Simulation summary

1. F on N's site with added H near the interface of Si3N4 on the polar faces of GaN, 1.2 Å inside GaN from interface 1, Si3N4/GaN on the (0001) Ga face: HSE06 (remark: one site in one model; its depth differs with its charge; not checked against measurements) E_bind of H (isolated-atom reference, positive = stable against loss of the atom), same charge +2 with and without the atom 1.63 eV, H BE w.r.t. isolated atom (Fermi level at GaN VB maximum, positive = bound) 3.98 eV, H binding energy Eb (free-atom reference, positive if bound, EF at GaN midgap) 2.37 eV
2. an O vacancy with added H near the interface of SiO2 on Si0.75Ge0.25(001) strained to Si, 0.4 Å into the amorphous SiO2 from interface 1: HSE06 (remark: one site in one model; its depth differs with its charge; not checked against measurements) E_bind of H (isolated-atom reference, positive = stable against loss of the atom), same charge 0 with and without the atom 1.38 eV, H binding energy Eb (free-atom reference, positive if bound, EF at Si0.75Ge0.25 midgap) 1.38 eV, hydrogen binding energy referenced to the isolated atom in the n-type limit (Fermi energy at the CBM of Si0.75Ge0.25, positive if favorable) 1.38 eV